Simulation summary

1. Mg4SnSiO8 in F-43m: MACE-MPA-0+D3(BJ) (machine-learned potential) volume per atom 10.6 Å³/atom
2. BiITe in P3m1, no. 156, neutral interstitial H, 27-atom cell, μ_i = μ_i(pure element): PBE+D3(BJ) (remark: doubtful) E_form 1.08 eV
3. VZrTiN3 in P3m1: RPBE average DOS within approximately ±0.4 eV of the Fermi level 0.520 states/eV per atom
4. In2Ga2SSe3 in R3m, neutral Se vacancy (site 3 of 3), 32-atom cell: PBE+D3(BJ) average outward displacement of the defect's nearest neighbors -0.266 angstrom, largest host-atom relaxation distance 0.274 angstrom
5. vanadium tungsten molybdenum sulfide (V2WMoS8) in Pmm2, no. 25: PBE+D3(BJ) (remark: doubtful) average DOS within approximately ±0.4 eV of the Fermi level 0.460 states/eV per atom
6. V-Mo-Ru compound V2MoRu in Fm-3m, no. 225, neutral Ru monovacancy, 32-atom cell, μ_i = μ_i(pure element): PET-MAD-S 1.6 (machine-learned potential) E_form 3.73 eV
7. Sc2TeSe in P3m1, S substituting for Te (site 2 of 3), 1 in 9: PET-OMat-S (machine-learned potential) (remark: doubtful: it includes the strain energy of another functional's geometry) substitution energy E_sub -1.41 eV
8. H4FeO2Cl2 in C2/m, (110) surface, 5.8 Å film: r²SCAN E_vac − E_CBM 3.41 eV
9. platinum germanide (PtGe4) in P4/nbm, no. 125: GGA-PBE (remark: doubtful: it includes the strain energy of another functional's geometry) heat of formation -0.07 eV per atom
10. AlAs3Ga2In3P3 in P31m, no. 157, neutral P antisite on the As site (next to 1 Al and 3 In), 36-site supercell: PBE0 theoretical widest gap in the density of states around E_F 1.709 eV, theoretical occupied-unoccupied gap 1.709 eV
11. magnesium cadmium zinc oxide (MgCd2Zn3O6) in P31m, no. 157, (10-10) facet, 15.3 Å thick film: GGA-PBE theoretical electronic band gap 0.97 eV
12. CdMg2O3 in I-4m2, neutral Mg vacancy, 30-atom cell, from the pure elements: SevenNet-0 (machine-learned potential) E_form 7.75 eV
13. Au-Ag-In compound AuAg12In3 in Pmmm, no. 47, substitutional Cd impurity at the Ag site (site 5 of 5), x_Cd = 8.33%: r²SCAN cell parameter a 4.106 angstrom, lattice parameter b 5.952 angstrom, c 12.00 angstrom, average of the 12 shortest interatomic distances from the doping site 2.973 angstrom, ΔV/V (per-atom volumes) 1.131 %
14. α-CuInSe2, neutral Cu self-interstitial, 32-atom cell, μ_i = μ_i(pure element): LDA (remark: doubtful: it includes the strain energy of another functional's geometry) E_form 1.34 eV
15. GeN4Si2 in R3m, no. 160: r2SCAN+rVV10 heat of formation -0.87 eV per atom
16. SrAg2Si2 in I4/mmm, (100) surface, 6.5 Å film: SevenNet-0 (machine-learned potential) surface energy per unit area 0.73 J/m^2
17. Ga in R-3m, no. 166: GGA-PBEsol average DOS within approximately ±0.4 eV of the Fermi level 0.279 states/eV per atom
18. CaClF in P6_3/mmc, no. 194, neutral Ca monovacancy, 24-site supercell: HSE theoretical widest gap in the density of states around E_F 6.777 eV, theoretical occupied-unoccupied gap 0.000 eV, net spin magnetic moment per cell 2 μB, highest spin magnetic moment among all atomic sites 0.247 μB
19. LiNO2 in Imm2, no. 44: LDA theoretical electronic band gap 1.91 eV
20. NbPt2Al3 in Pmc21, (110) surface, 11.2 Å film: GGA-PBEsol WF 4.56 eV
21. AsBi3Ca2Mg4 in P3m1, no. 156, neutral Bi monovacancy (site 3 of 3), 30-site supercell: GGA-PBEsol (remark: doubtful) theoretical widest gap in the density of states around E_F 0.777 eV
22. MoSeTe in R3m, sheet, 4 layers: r²SCAN (remark: doubtful) WF 5.62 eV
23. Si2GeSn in R3m, (11-20) surface, 8.1 Å film, hydrogen-capped: GGA-PBEsol ionization potential (IP) 4.56 eV
24. CuPt-ordered Ga2AsSb in R3m, neutral Ga vacancy (next to 3 As and 1 Sb), 28-atom cell: GGA-PBE average DOS within approximately ±0.4 eV of the Fermi level 0.304 states/eV per atom
25. 4H-SZn, (10-10) facet, 10.0 Å thick film: PBEsol+D3 ionization potential (IP) 5.94 eV; vs measured: SZn (phase not stated): ionisation energy = 7.5 eV (photothreshold)
26. ThSbTe in P4/nmm, (100) surface, 6.6 Å film: GGA-PBEsol WF 3.63 eV
27. InGaAl4P6 in P3m1: PET-OMat-S+D3(BJ) (machine-learned potential) heat of formation -0.47 eV per atom
28. rock-salt HfN: GGA-PBE average DOS within approximately ±0.2 eV of the Fermi level 0.312 states/eV per atom, mean Fermi velocity ⟨v_F⟩ 10.66 10⁵ m/s
29. NaRuO2 in R-3m, (11-20) surface, 4.7 Å film: GGA-PBE mean nearest-neighbour distance 2.061 angstrom, film thickness t from the outermost nuclear positions 3.691 angstrom, smallest interatomic separation 1.945 angstrom
30. cobalt telluride (CoTe) in P6_3/mmc, no. 194, (10-10) facet, 10.0 Å thick film: GGA-PBE average DOS within approximately ±0.2 eV of the Fermi level 0.902 states/eV per atom
31. Cd2HgCl6, neutral Cd vacancy in a sheet, 27-atom cell: GGA-PBE theoretical widest gap in the density of states around E_F 2.731 eV, theoretical occupied-unoccupied gap 0.196 eV
32. θ-Al2Cu in I4/mcm, no. 140, substitutional Ga impurity at the Al site, substituted fraction x = 1/16: GGA-PBE cell parameter a 6.069 angstrom, c 4.896 angstrom, average of the 15 shortest interatomic distances from the doping site 2.964 angstrom, ΔV/V (per-atom volumes) 0.282 %